CuMnS2 in R-3m, on the lattice of CuMnSe2 | GGA-PBE | average distance from each atom to its closest neighbor: 2.613 angstrom | avg. NN distance at the S site (6 neighbors): 2.626 angstrom
GeBi2Se2Te2, free-standing 2D crystal, uniaxial strain of -1% in the sheet plane, transverse to the shortest primitive vector | GGA-PBE | average distance from each atom to its closest neighbor: 2.943 angstrom | thickness t measured between outermost atomic centres: 10.89 angstrom | smallest first-neighbour distance of selenium: 2.892 angstrom | longest Se–X distance (X = first-shell neighbor): 3.285 angstrom | transverse in-plane strain ε_trans: 0.139 %
HfCoNiSi2 in I-4m2, no. 119, +1.5% biaxial strain in (100), no Poisson relaxation | GGA-PBEsol | average distance from each atom to its closest neighbor: 2.376 angstrom | smallest first-neighbour distance of cobalt: 2.251 angstrom | longest Co–X distance (X = first-shell neighbor): 2.258 angstrom
CsRbGeBrI5 in Imm2, on the lattice of CsRbSnBrI5 | GGA-PBEsol | average distance from each atom to its closest neighbor: 2.983 angstrom | avg. NN distance at the Ge site (6 neighbors): 2.721 angstrom